Crystal, Case, Functional, Remark, Result
"fluorinated monoclinic HfO2(-111), with 18.3 F per nm²", "F atom (bonded to Si; one of 3 alike) of intact adsorbed SiF4, coverage 0.76 per nm²", r2SCAN+rVV10, "the surface is metastable, as it has a lower form", d_F-Si 1.55 Å; vertical distance above the highest heavy atom of the adsorbate-free surface 2.2 Å
sinoite (N₂OSi₂), "P-F pair (P_{Si}–F_{O}), C1-symmetric defect with net charge -2", r2SCAN, -, fluorine–silicon bond distance in the defect center 1.579 Å; total spin moment m_spin 0 μB